DFT results

- clean Ru(0001) surface, C atom (bonded to 2 H, N and C) of intact adsorbed (3-aminopropyl)triethoxysilane, coverage 0.63 per nm²: RPBE ΔSCF on r²SCAN+rVV10 geometries (remark: not checked against measurements) core-level C 1s binding-energy shift (relative to C bonded to 2 H, N and C in gaseous APTES, after adding the adsorbate-free surface's work function) 0.20 eV
- hydroxylated bixbyite In$_{2}$O$_{3}$(111) substrate with 3.4 × 10¹⁴ bridging OH groups/cm², C atom (in C12H33HfN4; bonded to 3 H and N; C-N 1.46 Å; one of 3 alike) of reacted Hf(NEtMe)4 (turned into C12H33HfN4 (with H from the slab, on O)), coverage 0.56 per nm²: r²SCAN ΔSCF on r²SCAN+rVV10 geometries (remark: not checked against measurements; other products may be lower) C 1s core-level shift (CLS) vs. C bonded to 3 H and N in gas-phase TEMAH, averaged over 4 such atoms -0.82 eV, initial-state effect on the C 1s CLBE shift, referenced to C bonded to 3 H and N in Hf(NEtMe)4 vapor, mean over 4 such atoms 0.13 eV, final-state part of the C 1s binding-energy shift vs. the mean of 4 C atoms bonded to 3 H and N in gas-phase Hf(NEtMe)4 -0.95 eV
- β-Si3N4(10-10) with 4.5 NH2 and 4.5 NH per nm², C atom (in C5H7O2, which has no bond to the surface; bonded to 3 H and C; one of 2 alike) of reacted acetylacetone (enol) (split into C5H7O2 (with no bond to the surface) and H (on N)), coverage 0.76 per nm²: r²SCAN ΔSCF on r²SCAN+rVV10 geometries (remark: not checked against measurements; other products may be lower) core-level C 1s binding-energy shift relative to C bonded to 3 H and C in gaseous Hacac, a mean over 2 such atoms -1.81 eV, initial-state part of the C 1s shift (relative to C bonded to 3 H and C in gaseous Hacac, a mean over 2 such atoms) -0.72 eV, final-state (screening) part of the C 1s shift (relative to C bonded to 3 H and C in gaseous Hacac, a mean over 2 such atoms) -1.09 eV
- α-cristobalite SiO$_{2}$(101) surface with 4.9 single silanol groups per nm², C atom (in C6H17N3Zr; bonded to 3 H and N; one of 5 alike) of the adsorbed product of the step O-Zr(NMe2)3* + H → O-Zr(NMe2)2(NMeCH2)* + H2 (earlier: Zr(NMe2)4 binds at O-H and loses NMe2 as HNMe2), coverage 0.61 per nm²: HSE06 ΔSCF on r²SCAN+rVV10 geometries (remark: not checked against measurements; the product may have lower forms) C 1s core-level binding-energy shift relative to C bonded to 3 H and N in gaseous Zr(NMe2)4, averaged over 8 such atoms -0.14 eV